Calculated properties

Sb3O4F7 (P2_1/m) by r2SCAN+rVV10 → elastic shear modulus 31 GPa, modulus of elasticity 73 GPa
PbBAsO5 (P3_1) by DFT-r2SCAN → elastic shear modulus 43 GPa, modulus of elasticity 111 GPa
Ba3Sc2Cr2As2O5 (I4/mmm) by DFT-r2SCAN → elastic shear modulus 45 GPa, modulus of elasticity 116 GPa
Hf2O(PO4)2 (Cmce) by DFT-r2SCAN → elastic shear modulus 71.9 GPa, modulus of elasticity 189 GPa
Zn8In3Ga5O20 (R3m) by DFT-r2SCAN → elastic shear modulus 57 GPa, modulus of elasticity 154 GPa
Ba2Mo2O4(OH)F7 (P1) by DFT-r2SCAN → elastic shear modulus 14 GPa, modulus of elasticity 37 GPa
Sc6AsSe5 (C2/m) by r2SCAN+rVV10 → elastic shear modulus 49 GPa, modulus of elasticity 125 GPa
HoNi4Tl (F-43m) by DFT-r2SCAN → elastic shear modulus 58 GPa, modulus of elasticity 155 GPa
BaMg2AlSb3 (C2/m) by r2SCAN+rVV10 → elastic shear modulus 23 GPa, modulus of elasticity 56 GPa
Sb7Te (R-3m) by r2SCAN+rVV10 → elastic shear modulus 10 GPa, modulus of elasticity 27 GPa
ScHfTi2N4 (P6_3/mmc) by DFT-r2SCAN → elastic shear modulus 184 GPa, modulus of elasticity 450 GPa
Rb2ZnBeFeTe4 (I222) by r2SCAN+rVV10 → elastic shear modulus 12 GPa, modulus of elasticity 31 GPa